{"formula": "monoclinic ordered Hg₀.₂₅Zn₀.₇₅S₀.₂₅Se₀.₇₅", "sg": "Cm, No. 8", "xc": "r²SCAN+SOC", "remark": "doubtful: it includes the strain energy of another functional's geometry", "formation energy from the elements [eV per atom]": -0.7}
{"formula": "CoPtNi3", "sg": "I4mm", "xc": "r²SCAN", "remark": "doubtful: it includes the strain energy of another functional's geometry", "formation energy from the elements [eV per atom]": 0.0}